Calculated properties

## a regular Hf-O bond near the interface of monoclinic HfO2(001) on amorphous SiO2, 0.3 Å into the monoclinic HfO2 from interface 1, total charge 0, reaction: Hf-O + H2S → Hf-SH + H-O
hybrid DFT (HSE06) results
remark: one path at one site in one model; not checked against measurements
relative energy of the initial state (zero: separated neutral site and H2S gas molecule): 0.57 eV
ΔETS vs. neutral site + H2S(g): 1.29 eV
relative energy of the final state (zero: separated neutral site and H2S gas molecule): 0.74 eV